Simulation summary

hexagonal MoN(11-20)/orthorhombic Ag2SO4(001) interface by r²SCAN+rVV10 with HSE06 band edges (remark: this method failed a lab check: a barrier's change between two metals on one substrate) → electron injection barrier 0.94 eV, hole injection barrier 2.22 eV
Fe3Si–InGaP2(001) interface by r²SCAN with HSE06 band edges (remark: this method failed a lab check: a barrier's change between two contacts on one III–V crystal; this method failed a lab check: a barrier's change between two nitrides or other such compounds on Si or Ge) → electron injection barrier 0.61 eV, hole injection barrier 1.12 eV
Cmc21 BaZnF4(010) on I-42d AgAlSe2(101) by r²SCAN+rVV10 with HSE06 band edges → valence band offset of BaZnF4 with respect to AgAlSe2 -4.81 eV, conduction band offset of BaZnF4 with respect to AgAlSe2 0.04 eV
Ni3Si–InGaP2(001) interface by r²SCAN with HSE06 band edges (remark: this method failed its lab check) → electron injection barrier 0.93 eV, hole injection barrier 0.80 eV
Ni2In3–H-terminated diamond(110) interface by r²SCAN with HSE06 band edges (remark: this method failed its lab check) → electron injection barrier 4.91 eV, hole injection barrier 0.39 eV
β-MoTe2(001)/trigonal BeF2(10-11) interface by r²SCAN+rVV10 with HSE06 band edges (remark: this method failed a lab check: a barrier's change between two metals on one substrate) → electron injection barrier 3.48 eV, hole injection barrier 7.58 eV
Pt2Si–Si(110) interface, with Sr segregated at the interface by DFT (r2SCAN) → interfacial energy γ 0.13 J m⁻²
tetragonal SrAu2O4(110) grown on β-ZrMo2O8(001) by r²SCAN+rVV10 with HSE06 band edges → valence band offset of SrAu2O4 with respect to ZrMo2O8 1.37 eV, conduction band offset of SrAu2O4 with respect to ZrMo2O8 0.17 eV
Pnna BiTaO4(010) on F-43m BN(110) by r²SCAN+rVV10 → work of separation 0.33 J m⁻², shortest film–substrate distance 2.97 angstrom, dipole-induced potential shift at the interface -0.38 eV
C2/c Y2SiO5(20-1) on phosphorene, which rearranged by r²SCAN+rVV10 (remark: an idealized interface; this method failed its lab check) → relaxed-ion A/C of the interface 1.3 m²/F, ΔEOT (relaxed ions) 0.5 angstrom
tetragonal SnO(001) with a cubic PtSn2(111) overlayer by r²SCAN+rVV10 → shortest film–substrate distance 3.11 angstrom, dipole-induced potential shift at the interface 0.27 eV
I4/mmm ZrAl3(001) on P63/mmc Cr2AlC(0001) by r²SCAN+rVV10 → work of separation 4.47 J m⁻², shortest film–substrate distance 2.46 angstrom, contact potential difference (CPD) -0.50 eV
monolayer Mo0.25W0.75Te2 stacked on monolayer MoSe2 by HSE06 with r²SCAN's spin-orbit shift → calculated bandgap of MoSe2 1.795 eV, calculated bandgap of Mo0.25W0.75Te2 1.223 eV
orthorhombic GeSe(001) with a hexagonal Sr(0001) overlayer by r²SCAN+rVV10 → shortest film–substrate distance 2.96 angstrom, dipole-induced potential shift at the interface -1.55 eV
a-Ti0.8Lu0.2O1.9/GaN by r²SCAN with hybrid band edges (remark: a learned potential made the glass; this method failed a lab check: barrier for electrons) → conduction band offset of Ti0.8Lu0.2O1.9 with respect to GaN 0.69 eV
TiSi on N-terminated diamond(111) by r²SCAN with HSE06 band edges (remark: this method failed its lab check) → electron injection barrier 1.76 eV, hole injection barrier 3.54 eV
V3Ir on AlN(10-10) by DFT (r2SCAN) → interfacial energy γ 2.30 J m⁻²
tetragonal CoSn2(101)/orthorhombic RbO(011) interface by r²SCAN+rVV10 with HSE06 band edges (remark: this method failed a lab check: a barrier's change between two metals on one substrate) → electron injection barrier 2.66 eV, hole injection barrier 0.84 eV
Fm-3m Co2MnSn(110) on F-43m AlAs(110) by r²SCAN+rVV10 with HSE06 band edges (remark: this method failed a lab check: a barrier's change between two metals on one substrate) → electron injection barrier 0.44 eV, hole injection barrier 1.54 eV
rutile RuO2(100) with a hexagonal Co(0001) overlayer by r²SCAN+rVV10 → work of separation 3.14 J m⁻², shortest film–substrate distance 1.91 angstrom
substitutional Al on the Ge site at the GeO2/Ge(111) interface, 1.79×10¹⁴/cm² by DFT (r2SCAN) (remark: a nearly equal site gives another shift; energies inside the insulator are largely the cost of charging the slab; an idealized interface; this method failed its lab check) → substitutional impurity energy in the bulk of the germanium, referenced to the principal interfacial site 3.04 eV, substitutional dopant energy in the sixth germanium atomic layer from the interface, referenced to the primary interface site 3.01 eV, E_rel (substitutional, Ge atomic layer 3, main interface site = 0) 2.90 eV, ΔE vs. main interface site (Ge site, atomic layer 1 of Ge) 1.83 eV, energy of the dopant on an interfacial Ge site with respect to the main interface site 0.00 eV, substitutional impurity energy on the germanium site in the bulk region of GeO2, referenced to the principal interface site 0.90 eV
rhombohedral Ni3Se2(01-12) with a cubic AcH2(110) overlayer by r²SCAN+rVV10 → work of separation 2.53 J m⁻², shortest film–substrate distance 1.56 angstrom, contact potential difference (CPD) -3.12 eV
Rh2P on 6H-SiC(0001) by DFT (r2SCAN) → interfacial energy γ 1.40 J m⁻²
trigonal CaMg2Sb2(0001) with a bcc Mo(111) overlayer by r²SCAN+rVV10 → shortest film–substrate distance 2.71 angstrom, dipole-induced potential shift at the interface 1.10 eV